Calculated properties

ωB97X-D3(BJ) gives the protonolysis reaction PtCl2(CO)2(g) + HBr(g) → PtBrCl(CO)2(g) + HCl(g) a Pt-Cl distance (reacting bond in the first reactant) of 2.28 Å, a Pt-Cl Mayer bond order (reacting bond in the first reactant) of 0.81, a Hirshfeld charge on the Pt in the first reactant of 0.33 e, a H-Br distance (reacting bond in the second reactant) of 1.42 Å and a H-Br Mayer bond order (reacting bond in the second reactant) of 0.99.